DFT results

rev-vdW-DF2 gives HgZn2Se3 (P1, triclinic) a mean distance from Zn to its 2 nearest neighbours of 2.474 Å.